DFT results

We ran HSE06 hybrid DFT on Ge on Al's site next to a vacancy of Al in wurtzite AlN (P63mc) (charge 0, spin 1, about C1 symmetry, nucleus: Al with 4 N at 1.87 to 1.90 Å, 3.17 Å from the atom with the most spin) (remark: the isotropic part lacks core polarization) and found that its a_iso(²⁷Al) is -14.1 MHz and its ²⁷Al anisotropic hyperfine constant b (A∥ = a + 2b) is 0.48 MHz.